optB88-vdW//rev-vdW-DF2 predicts that the reaction SiH4* → SiH3* + H* on Si-terminated CoSi2(111) precovered with 0.7 iPr-dad per nm² (1.49 nm² cell, iPr-dad: 1,4-diisopropyl-1,4-diazabutadiene) (remark: the same calculation in rev-vdW-DF2 missed its lab check on clean surfaces' barriers; DFT didn't follow the whole path) has a reaction barrier measured from the adsorbed reactant of 0.44 eV, an Ea of the reverse step, with the products adsorbed apart as the reference of 1.30 eV and an ETS − E(gas-phase reactant) of 0.10 eV. r2SCAN+rVV10 predicts that a K-for-Cd substitution in Mg3CdTe4 [P-43m] (chemically ordered alloy) has a Bader charge of the K atom in charge state -1 of 0.77 e. RPBE-D3//r2SCAN+rVV10 gives SiHCl3 adsorbed on GaN(0001), with OH on three in four of the top Ga atoms and H2O on the rest (coverage 0.95 per nm², reacted: split into SiOH2Cl2 (with OH from the surface, unbound) and Cl (on Ga), 1 Si-Cl bond opened) (remark: not checked against measurements; the slab has an unscreened polarization field; the surface is metastable, as it has a lower form; other products may be lower) an energy of reactive adsorption from the gas phase, negative for exothermic adsorption of -1.30 eV. DD-r2SCAN predicts that a H interstitial defect in zircon-type ZrSiO4 (spin magnetic moments of 1 and 0 μB in charge states 0 and -1, respectively, metastable in charge state 0) (remark: one charge is never the lowest (negative U); such values missed their lab check) has a relaxation energy in charge state 0, from the equilibrium geometry of charge state -1 of 2.13 eV and a relaxation energy in charge state -1, from the equilibrium geometry of charge state 0 of 2.65 eV. r²SCAN predicts that a Zn atom (bonded to 5 O at 1.99 to 2.21 Å) in amorphous In-Zn mixed oxide with a molar In-to-Zn ratio of 1:2 (defect-free quenched configuration #7) (remark: such values missed their lab check; a learned potential made the glass) has a QCC C_Q for Zn-67 of 11.7 MHz and an electric field gradient asymmetry parameter of 0.14. PW6B95-D3(BJ)//ωB97X-D3(BJ) gives the reactant complex of the gas-phase protolysis Cu(hfac)(vtms) + H2O2 → Cu(vtms)(OOH) + Hhfac (singlet; Hhfac: hexafluoroacetylacetone (enol), hfac: hexafluoroacetylacetonate, vtms: vinyltrimethylsilane, SiC5H12) (remark: not checked against measurements) a ΔH_298 with respect to the isolated reactants of -31.0 kJ/mol. r²SCAN gives aluminum on Si sites in the tetragonal MoSi2(110) / Ti-terminated TiN(111) coincidence interface (1 solute per 0.71 nm², 4:9 surface unit cell match, twist angle 0.1°, TiN strain 0.9% and 0.6%) (remark: not checked against measurements; an idealized interface, with no sites tried inside the TiN) a solute binding energy at the most stable site relative to a substitutional site in bulk MoSi2, negative if bound of 0.03 eV. collision-limit rate theory on PBE0-D3(BJ)//ωB97X-D3(BJ) predicts that the gas-phase ligand exchange Al(C2H5)F2 + Zn(C2H5)2 → Al(C2H5)2F + Zn(C2H5)F (remark: not checked against measurements; no saddle was found, and the real rate may be far lower; one step's saddle wasn't found in DFT) has a common logarithm of an upper bound on the second-order rate coefficient in cm³ molecule⁻¹ s⁻¹ at 100 °C in the infinite-pressure limit of -19.8, a common logarithm of an upper bound on the second-order rate coefficient in cm³ molecule⁻¹ s⁻¹ at 200 °C in the infinite-pressure limit of -17.6, a common logarithm of an upper bound on the second-order rate coefficient in cm³ molecule⁻¹ s⁻¹ at 300 °C in the infinite-pressure limit of -16.1 and a common logarithm of an upper bound on the second-order rate coefficient in cm³ molecule⁻¹ s⁻¹ at 400 °C in the infinite-pressure limit of -15.1. ωB97M-V//ωB97X-D3(BJ) gives the gas-phase protolysis NbCl5 + HBr → NbBrCl4 + HCl (remark: this method missed its lab check on activation energies) a singlet TS enthalpy relative to isolated reactants (T = 298 K) of 20.9 kJ/mol. optB86b-vdW on r2SCAN geometries gives a Co-for-Ni substitution in nickel disilicide [Fm-3m] (chemical-potential range limited by precipitation of the pure elements or by vacancies forming spontaneously, without other compounds as competing phases) (remark: not checked against measurements) a heat of solution of bulk cobalt at the Ni-rich limit of -0.65 eV and a heat of solution of bulk cobalt at the Si-rich limit of -1.63 eV. rev-vdW-DF2//r2SCAN+rVV10 gives the etch step (*Ge)GeF3 + F(g) → *Ge• + GeF4(g) (F• breaking the last Ge-Ge back bond; once the site has reacted with 2 F2) on F-terminated Si0.5Ge0.5(100)-(2×1) surface with one F per dimer atom (1.22 nm² slab cell) (remark: not checked against measurements; one random arrangement of the alloy; other bonds change too) a ΔE (separated reactants → separated products) of -3.00 eV, a ΔE from separated reactants to adsorbed products, prior to desorption of -3.44 eV and an E_des of the gaseous product of 0.44 eV. rev-vdW-DF2 with HSE06 band edges gives Li on Zr's site in Pb2ZrTiO6 [R3m] (with the pure elements as reservoirs) (remark: not checked against measurements) a defect formation energy E^f for a mid-gap Fermi level of 4.71 eV and a stable charge state q at midgap EF of -3 e.